Calculated properties

Calculations on Mo(N(CH3)2)4 adsorbed on Mo(110) precovered with 3.4 N(CH3)2 per nm² (periodic surface cell of 1.75 square nanometres) with rev-vdW-DF2 yield a shortest bond from adsorbate Mo to surface Mo of 2.67 Å, a shortest N–Mo bond length between adsorbate and surface of 2.18 Å, a longest Mo–N bond in the adsorbed species of 2.23 Å, a longest C–N bond in the adsorbed species of 1.48 Å, a Mo–C bond distance in the adsorbate of 2.51 Å and a Mo–H bond distance in the adsorbate of 2.11 Å.